Calculations on Th at the Σ9 (221)[1-10] symmetric tilt grain boundary in fcc Ir (substituting for Ir 1.7 Å from the boundary plane, one solute atom per 0.89 nm²) with r2SCAN meta-GGA (remark: this method missed its lab check) yield a solute segregation energy, referenced to a substitutional site in bulk Ir (negative values favour segregation) of -1.31 eV.